Calculated properties

Pb₄H₆Cl₁₀Si₄ in P-1, #2 (at 4.5 GPa) was studied in LDA, where its electron effective mass equals 0.56 mₑ.
Within MACE-MPA-0+D3(BJ) (machine-learned potential), CdHg₃BeTe₅ in R3m, #160 is found to have a ΔEf of -0.11 eV per atom.